- wurtzite indium(III) nitride: r²SCAN (remark: doubtful: so small a gap may close between the k-points) calculated band gap 0.1 eV [experiment: band gap = 0.69 eV (wurtzite, 298 K)]